Computed values

compound  space group  system  method  remark  e²qQ/h of ²⁷Al [MHz]  Voronoi atomic spin population ρ [electrons]
α-Al2O3  -  As atom occupying an Al lattice site (As_Al), charge +1, spin 1/2, about C3 symmetry, nucleus: Al with 6 O at 1.83 to 1.98 Å, 3.53 Å from the atom with the most spin, mean of 3 alike  PBEsol on HSE06 geometries  this charge is never the stable one  2.62  0.002
AlN  -  vacant N site next to a H interstitial (Va_N–H_i), charge +1, spin 1/2, about C1 symmetry, nucleus: Al with 3 N at 1.85 to 1.89 Å, 3.17 Å from the atom with the most spin  PBEsol on HSE06 geometries  this charge is never the stable one  15.0  0.207
tetragonal SrTiO3  I4/mcm  Al on Ti's site, charge +1, spin 1, about C1 symmetry, nucleus: Al with 6 O at 1.87 to 1.94 Å, part of the defect, 1.94 Å from the atom with the most spin  DD-PBE0 on HSE06 geometries  some of the distortion may be the host's own  -2.46  -0.017
monoclinic HfO2  P21/c, no. 14  Al atom occupying a Hf lattice site next to a vacant O site (Al_Hf–Va_O), charge 0, spin 1/2, on the O site with 3 Hf at a mean 2.08 Å, about C1 symmetry, nucleus: Al with 5 O at 1.84 to 2.05 Å, part of the defect, 4.31 Å from the atom with the most spin  r2SCAN on HSE06 geometries  -  8.39  0.064